Compound; Space group; System; Method; Remark; Result
initially adsorbate-free p(2×2) buckled-dimer Si₀.₅Ge₀.₅(100), bearing 19.6 adsorbed O atoms per nm²; -; reaction O(g) → O(surface), surface unit cell of 1.23 nm²; r2SCAN+rVV10; "this method missed its lab check on metals; a rebuilt layer, which a real surface needn't reach; one random arrangement of the alloy"; avg. reaction energy, zero to current coverage -6.94 eV
Ti at the coincidence interface of Ir(111) with two sheets of graphene; -; one solute atom per 0.83 nm², matched at 13:16 surface cells, rotated by 13.9°, graphene strained by -0.5% and -0.5%; RPBE+D4; "not checked against measurements; an idealized interface, with no sites tried inside the graphene"; min E_seg vs. substitutional solute in bulk Ir (E_seg < 0: segregation favored) -0.52 eV
polar o-ZrO₂ with 12.5% of the cations replaced by Sc and 3.12% of the O sites left vacant as compensation; -; (001) film under 0% biaxial strain, one quasirandom Zr₂₈Sc₄O₆₂ supercell, lowest of the unconstrained polarization-reversal paths found, 32 f.u. reversed; r2SCAN+rVV10; -; "volume per cation site (TS) 33.72 Å^3; computed VBM–CBM gap (at the transition state) 4.24 eV"
CoCl₂(10-14) surface with one added formula unit of CoCl₂; -; reaction Co(THF)* + THF(g) → Co(THF)2* at the added Co atom (originally bonded to 4 Cl), surface unit cell of 1.49 nm²; RPBE//r2SCAN+rVV10; "not checked against measurements; its electronic state is in doubt"; ΔE_uptake of the ligand -0.08 eV
Si–H cleavage of SiH(OH)₂-H by F⁻ (in water); -; plus 3 explicit H2O, etchant conc. 1 M, proceeding associatively; ωB97M-V/SMD//B3LYP-D4; this method missed its lab check; "reactant-complex free energy at 25 °C, referenced to the free reactants 17.4 kJ mol⁻¹; G(TS1) − G(separated reactants) for Si–F formation at 25 °C 44.4 kJ mol⁻¹; Gibbs free energy of the first intermediate (adduct) relative to the separated reactants at 25 °C 29.2 kJ mol⁻¹; free energy of the second transition state (Si–H bond breaking) relative to the isolated reactants at 25 °C 73.9 kJ mol⁻¹; free energy of intermediate 2, with the bond cleaved and a new group on the centre, relative to the isolated reactants at 25 °C 50.9 kJ mol⁻¹; Gibbs free energy of the product complex relative to the separated reactants at 25 °C -62.4 kJ mol⁻¹"
complex of hydrogen with silicon-site gold close to where Si₄O₅N₂ meets (001)-oriented Si; -; depth in Si = 3.4 Å, relative to interface 1; HISS; "one site in one model; not checked against measurements"; "binding energy with respect to atomic H (positive = exothermic binding), q = +1 → +1 2.52 eV; binding energy with respect to atomic H (positive = exothermic binding), q = 0 → 0 2.59 eV; binding energy with respect to atomic H (positive = exothermic binding), q = -1 → -1 2.39 eV; binding energy with respect to atomic H (positive = exothermic binding), q = -2 → -2 2.34 eV; binding energy E_b with respect to a free H atom (E_F at the Si VBM, E_b > 0 if bound) 2.52 eV; E_bind (isolated H atom reference, E_F = E_V + E_g/2 of Si, > 0 if bound) 2.58 eV"
bixbyite In₂O₃; Ia-3; N–N complex (NO–NO), charge +2, spin 1, about C2 symmetry, nucleus: In with 5 O at 2.13 to 2.17 Å and 1 N at 2.43 Å, 2.43 Å from the atom with the most spin, mean of 2 alike; HSE06; the isotropic part lacks core polarization; "¹¹⁵In isotropic hyperfine constant 113 MHz; anisotropic ¹¹⁵In hyperfine interaction constant b (A∥ = a + 2b) 9.74 MHz"
rhombohedral Bi₂Se₃; -; Ba substitutional on Bi (BaBi); DD-RSH-CAM; this method missed its lab check; "highest stable charge state 0.00 e; q_min (lowest stable charge state) -1 e"
hydroxylated α-cristobalite SiO₂(101) (single silanols, 4.9 OH/nm²); -; "reaction La-O-H* + ZnEt2 → La-O-ZnEt* + C2H6 (next cycle's ligand exchange; following O-H* + LaCp3 → O-La(C5H5)2* + CpH and then O-La(C5H5)2* + H2O → O-La(C5H5)(OH)* + CpH and then O-La(C5H5)(OH)* + H2O → O-La(OH)2* + CpH; the grafted La is bonded to two O and two OH of the surface), 1.63 nm² surface cell"; HSE06-D3(BJ)//r2SCAN+rVV10; "r2SCAN+rVV10 missed its lab check on barriers; a higher saddle may lie on the way; other bonds change too; the starting surface has a lower form"; E_a (from the adsorbed state) 0.63 eV
H₃O⁺-assisted cleavage of the Ga–N bond by HF in water for the GaCl₂(H₂O)-NHGa(OH)₂(H₂O) cluster model of GaN; -; microsolvated by 3 additional H2O, c(preassociated etchant) = 1 mol/L, entering ligand first adds to the metal center; PBE0-D3(BJ)/SMD//B3LYP-D4; "this method missed its lab check; the change with temperature is unreliable; the metal has fewer neighbors than in many solids, so may react far more easily than its film; the metal may hold too few waters; ωB97M-V's barriers on metals are below measured ones; forms with a further bridge, which can be much lower, were left out"; log10 of the pseudo-first-order Eyring rate constant per bond in s⁻¹ at 80 °C and 1 mol/L preassociated etchant 2.6
N(CH₃)₂(a) → CH₃NCH₂(a) + H(a) on Si-terminated NbSi₂(10-12) predosed to a coverage of 5.9 N atoms/nm²; -; 1.53 nm² surface supercell; RPBE//rev-vdW-DF2; "not checked against measurements; the surface itself rearranges; the layer rearranges into a lower form than its reference; the layer has a lower arrangement that the search missed"; ΔE_rxn (species adsorbed separately) 0.13 eV
monoclinic HfO2; P21/c; Nb on Hf's site next to Sn on Hf's site, in its lowest form at each charge; DD-r2SCAN; "the supercell may bias an open shell's anisotropy; not checked against measurements"; "lowest principal value of the force dipole tensor at defect charge q = 0 (positive when it dilates the crystal) -4.3 eV; intermediate eigenvalue of the elastic dipole tensor in charge state 0 (positive for lattice expansion) -2.9 eV; maximum eigenvalue of the elastic dipole tensor P_ij for q = 0 (positive = expansive) 0.3 eV"
bare TiN(100) surface; -; Zn atom (bonded to 2 C, and to N of the surface) of intact adsorbed ZnMe2, θ = 0.86 nm⁻²; r2SCAN on r2SCAN+rVV10 geometries; -; "initial-state Bader charge of Zn (no core hole) 0.78 e; Zn Bader charge (core-hole state, incl. hole charge) 1.06 e; increase in the adsorbate's Bader electron population with the core hole (an overestimate of the charge transfer) 0.66"
clean (111) surface of platinum; -; Si atom (bonded to 2 N and 2 C) of intact adsorbed SiMe2(NMe2)2, θ = 0.94 nm⁻²; RPBE ΔSCF on r2SCAN+rVV10 geometries; its lab check passed, but had no case like this; Si 2p3/2 core-level binding energy (CLBE, Fermi-level reference, aligned to one measured peak) 101.57 eV
amorphous Ga2O3; -; "Ga atom (bonded to 4 O; 3.06 Å from the defect) at an O vacancy (charge +2; the missing O was bonded to 4 Ga; nearest metals Ga at 2.0 Å, Ga at 2.1 Å, Ga at 2.5 Å, Ga at 2.7 Å and Ga at 3.1 Å)"; r2SCAN; "such values missed their lab check; a learned potential made the glass"; "⁷¹Ga QCC (C_Q) 8.5 MHz; quadrupolar asymmetry parameter η_Q 0.18"
bare W(110); -; one impact of a neutral 50 eV Ar atom, incident at 30° from the normal, on a line that passes 1.73 Å from W at the top and 0.96 Å from W at the top, slab at 0 K, depths below the host's highest atom, negative above it; r2SCAN molecular dynamics; one trajectory, not a mean; "E_kin of the projectile at 0.8 fs 50.02 eV; E_kin of the projectile at 5 fs 50.00 eV; E_kin of the projectile at 9.2 fs 49.87 eV; E_kin of the projectile at 13.4 fs 49.34 eV; E_kin of the projectile at 17.6 fs 48.04 eV; E_kin of the projectile at 21.9 fs 44.04 eV"
(001)-oriented monoclinic HfO₂ on amorphous SiO₂; -; "O vacancy (charge 0; 3.4 Å into the amorphous SiO2 from the interface; nearest its centre are Si at 1.3 Å, Si at 1.4 Å and O at 2.5 Å) in a stack"; PBEsol on HSE06 geometries; "atoms' shifts narrowly missed their lab check; one small model of the interface"; "initial-state Si 2p binding energy shift due to the defect, for a single atom 3.5 Å from the defect centre 0.04 eV; mean defect-induced chemical shift of the silicon 2p binding energy (initial state, 2 atoms at 3.6 Å from the defect centre) 0.03 eV; initial-state Si 2p binding energy shift due to the defect, for a single atom 3.7 Å from the defect centre -0.01 eV; initial-state O 1s binding energy shift due to the defect, for a single atom 3.8 Å from the defect centre -0.01 eV; mean defect-induced chemical shift of the oxygen 1s binding energy (initial state, 2 atoms at 3.9 Å from the defect centre) -0.01 eV; initial-state Si 2p binding energy shift due to the defect, for a single atom 4.0 Å from the defect centre 0.09 eV"
TS2 of aqueous HF/HCl etching of the Si-N bond in Si(NH₂)₂(OH)-N(SiH₃)₂, a silicon nitride cluster; -; "3 further explicit waters, etchant at 1 mol/L, its parts already together, associative path; at this point: H transfer"; B3LYP-D4/C-PCM; -; "Si–N(leaving group) distance 1.753 Å; magnitude of the imaginary wavenumber 486 cm^-1"
EtOH adsorbed on AlN(10-10), with one F on each top Al and one H on each top N; -; intact molecule, surface coverage 1.08 nm^-2; r2SCAN+rVV10; not checked against measurements; ΔE_ads (negative means binding) -0.86 eV
O₂ adsorbed on the Ir(211) surface with 1.6 preadsorbed EtCp ligands per nm²; -; 1.82 nm² surface supercell; rev-vdW-DF2; "an adsorbed state may be short-lived; only a state on top of the layer, and a chemisorbed one may have been missed; it may split as it lands"; d(O–O) in the adsorbate 1.24 Å
amorphous In-Ga-Zn-O (In:Ga:Zn = 2:1:3); -; "In atom (bonded to 5 O; to 4 O without the defect; 2.11 Å from the defect) at an O vacancy (charge +2; the missing O was bonded to 3 In and 1 Zn; nearest metals In at 2.1 Å, In at 2.4 Å, In at 2.7 Å, Zn at 2.8 Å and Zn at 3.4 Å)"; r2SCAN; "such values missed their lab check, which had only other elements; a learned potential made the glass; includes a lasting rearrangement of the glass"; "¹¹⁵In C_Q -318 MHz; quadrupolar asymmetry parameter η_Q 0.50"
zinc-blende InP; F-43m; Ga on P's site, charge 0, spin 1, about C3v symmetry, nucleus: In with 1 Ga at 2.54 Å and 3 P at 2.57 Å, 2.54 Å from the atom with the most spin; PBEsol on HSE06 geometries; the ground state is unsure; local spin population from Voronoi analysis 0.007 electrons
YAl3N4; Cm; Au on Al's site, an ordered alloy, on the 2a site with 4 N neighbours at a mean 1.96 Å; r2SCAN with HSE06 band edges; "a charge may not be stable; the carriers may be the host's own"; highest stable charge state 4 e
amorphous In-Ga-Zn oxide (In:Ga:Zn = 1:3:6); -; "Zn atom (bonded to 3 O; 3.82 Å from the defect) at an O vacancy (charge +2; the missing O was bonded to 1 In, 1 Ga and 2 Zn; nearest metals Ga at 2.2 Å, Zn at 2.2 Å, Zn at 2.3 Å, In at 2.5 Å and Zn at 2.9 Å)"; LAK on r2SCAN geometries; "such values missed their lab check; a learned potential made the glass"; C_Q(⁶⁷Zn) 60.0 MHz
4H-SiC(000-1), with one H on each top C atom, after replacing 12.2 H per nm² by F; -; 0.98 nm² cell; r2SCAN+rVV10; "a rebuilt layer, which a real surface needn't reach; on the hexagonally stacked one of this polytype's two terraces"; "mean QTAIM (Bader) atomic charge of added F bonded to 1 Si -0.85 e; average F–Si bond length of added F bonded to 1 Si 1.582 Å"
the aqueous cleavage of the Si-N bond of SiF3-NHCH3 (a cluster model of SiCN) by F⁻; -; 3 further explicit waters, etchant at 1 mol/L, associative path; ωB97M-V/C-PCM//B3LYP-D4; "this method missed its lab check; ωB97M-V's Si-N barriers are far below those from measured etch rates"; "ΔG‡ at 25 °C (maximum rise in G from the reactants or any prior minimum) 40.2 kJ mol⁻¹; lg(k/s⁻¹) per bond from Eyring theory at 25 °C and c(etchant) = 1 mol/L 5.7"
HfO₂ on SiO₂ on Si(110); -; Si dangling bond (backed by three Si, a centre of the Pb family) near the interface, 0.9 Å into the Si from interface 1, the upper (110) face of Si against SiO2, total charge 0, reaction: Si• + H2 → Si-H + H; RPBE; "one path at one site in one model; the same calculation in HSE06 missed its lab check"; ΔE(∞), reactants and products each at infinite separation 1.83 eV
free-standing α-PbO₂-type (Pbcn) TiO₂(100) slab with 6 cation layers; -; orientation given for a 4.5 × 5.5 × 4.9 Å bulk cell, each surface carrying 1 adsorbed HF per 27 Å²; r2SCAN on r2SCAN+rVV10 geometries; not checked against measurements; "surface energy per unit area (mean of both faces, relative to the crystal and free HF at 0 K) 0.29 J/m²; E_ads per HF on the clean slab (negative if exothermic) -1.982 eV"
periclase (MgO); -; Ga–H complex (Ga_Mg–Hᵢ), charge -1, spin 1/2, about C3v symmetry, nucleus: Ga with 1 H at 1.61 Å, part of the defect and with the most spin; r2SCAN on HSE06 geometries; "this charge is never the stable one; the isotropic part lacks core polarization; in a test radical the isotropic part was over 25% off the all-electron value"; "⁶⁹Ga isotropic hyperfine coupling 7340 MHz; axial hyperfine coupling constant b of ⁶⁹Ga (with A∥ = a + 2b) 18.9 MHz"
monoclinic ZrO₂; -; Sr–Ti complex (SrZr–TiZr), ground-state structure at each charge state q; r2SCAN; "the pair may not be bound; the supercell may bias an open shell's anisotropy; not checked against measurements"; "strain derivative of the defect formation energy, dE_f/dε, for biaxial tension in the (001) plane, q = -3, E_F at the VBM -261 meV/%; strain derivative of the defect formation energy under uniaxial tension along [100], charge state -3, Fermi level at the VBM -184 meV/%"
SiH₂I adsorbate on Si-terminated NiSi₂(111) bearing 8.7 Cl atoms nm⁻²; -; 1.15 nm² surface supercell; rev-vdW-DF2; "this method missed its lab check on clean surfaces; the surface itself rearranges; an adsorbed state may be short-lived"; "formation energy relative to SiH₄(g), HI(g) and H₂(g) -0.16 eV; shift in adsorption energy vs. the clean surface (positive if weaker) 1.41 eV"
bare WC(0001), ending in W; -; ordered monolayer of the thiol C10H5F17S (R-SH → RS* + ½ H2, R = 1H,1H,2H,2H-perfluorodecyl), coverage 2.28 molecules nm⁻², 1 per surface cell; r2SCAN+rVV10 on rev-vdW-DF2 geometries; not checked against measurements; "per-molecule reaction energy ΔE_r (from the uncoated surface and gaseous reactant, ΔE_r < 0 favorable) -3.64 eV; bare-substrate work function 5.15 eV"